Simulation summary

With r²SCAN-D4//ωB97X-D3(BJ), we obtain for the gas-phase dissociative electron attachment e⁻ + AlMe2(CF3) → AlMe2 + CF3⁻ (remark: not checked against measurements) a thermochemical threshold energy at 0 K of 1.75 eV.
With PBE0-D3(BJ)//ωB97X-D3(BJ), we obtain for the gas-phase dissociative electron attachment e⁻ + Ir(thd)(CO)2 → Ir(CO)2 + thd⁻ (thd: 2,2,6,6-tetramethyl-3,5-heptanedionato) (remark: not checked against measurements) a thermochemical threshold energy at 0 K of 1.87 eV.
With ωB97M-V//ωB97X-D3(BJ), we obtain for the gas-phase ion-pair formation e⁻ + AlMe2Ph → AlMe2⁺ + Ph⁻ + e⁻ (remark: not checked against measurements) a thermochemical threshold energy at 0 K of 9.00 eV.
Calculations on the electron-attachment-induced fragmentation of vapor-phase SbH2Br into SbH2⁻ and neutral Br with r²SCAN-D4//ωB97X-D3(BJ) (remark: not checked against measurements) yield a thermochemical threshold energy at 0 K of 1.43 eV.